Computed values

N<sub>2</sub>O on C<sub>2</sub>H<sub>5</sub>-precovered Ru(0001) (4.9 C<sub>2</sub>H<sub>5</sub>/nm²), 1.02 nm² cell by rev-vdW-DF2 (remark: this method missed its lab check on clean surfaces; an adsorbed state may be short-lived; the layer has a lower arrangement that the search missed; the search may have missed a lower arrangement of the layer) -> shift in adsorption energy vs. the clean surface (positive if weaker) 0.00 eV